Simulation summary

Calculations on Pd$_{5}$Se$_{4}$ (space group P2$_{1}$/c, no. 14) with optB88-vdW (remark: doubtful: it includes the strain energy of another functional's geometry) yield a ΔH$_{f}$ of -0.21 eV atom⁻¹.
With PET-OMat-S (machine-learned potential), we obtain for As$_{3}$Fe$_{2}$Ti$_{3}$Zr (space group Amm2, no. 38) a ΔH$_{f}$ of -0.73 eV atom⁻¹.
Calculations on Pt7Pd2 (space group P-31m) with DFT-HSE06 (remark: doubtful: it includes the strain energy of another functional's geometry) yield a ΔH$_{f}$ of -0.01 eV atom⁻¹.
Calculations on La4AsPSe2 (space group C2) with DFT-r2SCAN yield a ΔH$_{f}$ of -2.11 eV atom⁻¹.
Calculations on CrRaS$_{2}$ (space group P4/nmm, no. 129) with DFT-HSE06 (remark: doubtful: it includes the strain energy of another functional's geometry) yield a ΔH$_{f}$ of -1.59 eV atom⁻¹.
Calculations on Mg3Y2Sc (space group P4/mmm) with DFT-r2SCAN yield a ΔH$_{f}$ of -0.10 eV atom⁻¹.
Calculations on Hf$_{2}$In$_{2}$O$_{7}$ (space group C2/m, no. 12) with DFT-PBEsol yield a ΔH$_{f}$ of -2.58 eV atom⁻¹.
With DFT-r2SCAN, we obtain for GeNi$_{3}$Pd$_{3}$Si$_{2}$ (space group P$\bar{6}$2m, no. 189) a ΔH$_{f}$ of -0.52 eV atom⁻¹.
Calculations on Ge$_{4}$Pb$_{3}$SiSn$_{8}$ (space group Pm, no. 6) with PET-OMat-S (machine-learned potential) yield a ΔH$_{f}$ of 0.14 eV atom⁻¹.
With DFT-PBEsol, we obtain for Ag$_{3}$FS$_{2}$SeTe (space group Cm, no. 8) a ΔH$_{f}$ of -0.27 eV atom⁻¹.
Calculations on AlBaCaO$_{6}$Ru (space group F$\bar{4}$3m, no. 216) with r²SCAN+D3(BJ) (remark: not the ground state) yield a ΔH$_{f}$ of -2.57 eV atom⁻¹.
With BEEF-vdW, we obtain for B$_{2}$CoGd (space group Cc, no. 9) (remark: doubtful: it includes the strain energy of another functional's geometry) a ΔH$_{f}$ of -0.26 eV atom⁻¹.